Calculated properties

Compound, System, Functional, Surface formation energy [J/m^2]
NiAs-type vanadium monotelluride, (21-30) facet, r2SCAN meta-GGA, 1.11